{"formula": "tetragonal Ni5GaAs", "sg": "No. 123", "case": "Si_As, 1-in-4 replacement", "xc": "r2SCAN", "substitution energy [eV]": -0.3}
{"formula": "tetragonal MgSc2Sn2", "sg": "No. 127", "case": "Sc_Sn×, periodic cell with 30 atoms", "xc": "r2SCAN", "mean outward shift of the defect site's first shell of neighbours [Å]": 0.042, "largest shift of a host atom [Å]": 0.156}
{"formula": "trigonal InMnVF6", "sg": "No. 149", "case": "(11-20) slab, film 8.2 angstroms in thickness", "xc": "HISS", "largest spin moment on one atom [μB]": 4.493}
{"formula": "rhombohedral Ag3Mn3VSe8", "sg": "No. 166", "case": "Va_Se× (6-fold site), 30 atoms per supercell, pure elements as reference", "xc": "PET-OMat-S (machine-learned potential)", "formation energy [eV]": 1.3}
{"formula": "orthorhombic Ca2VO3", "sg": "No. 71", "xc": "DD-r2SCANH", "computed widest gap near the Fermi level [eV]": 3.795, "computed gap between filled and empty levels [eV]": 3.795, "largest spin moment on one atom [μB]": 2.420}
{"formula": "B2S2O9", "case": "neutral O vacancy (site 5 of 5) in a sheet, 52-atom cell", "xc": "r2SCAN", "remark": "doubtful", "electron affinity [eV]": 2.6}
{"formula": "tetragonal BaAgSF", "sg": "No. 129", "xc": "HSE06", "volume [Å³/atom]": 21}
{"formula": "monoclinic ZrTiCoNiGe2", "sg": "No. 6", "xc": "r2SCAN+rVV10", "formation energy [eV/atom]": -0.7}
{"formula": "monoclinic ordered BaAs2.5P0.5", "sg": "No. 8", "xc": "r2SCAN", "formation energy [eV/atom]": -0.8}
{"formula": "tetragonal Hf5Ru4In", "sg": "No. 123", "case": "(110) slab, film 9.0 angstroms in thickness", "xc": "HISS", "remark": "doubtful: it includes the strain energy of another functional's geometry", "surface energy [J/m2]": 2.4}
{"formula": "orthorhombic TiMo3", "sg": "No. 65", "xc": "PBEsol", "remark": "doubtful: the average over energy may be far from the value at the Fermi level itself, and can even change the other way", "density of states within about 0.4 eV of the Fermi level [states/eV per atom]": 0.856}
{"formula": "tetragonal K2SBr5Cl", "sg": "No. 107", "xc": "DD-r2SCANH", "computed band gap [eV]": 3.0}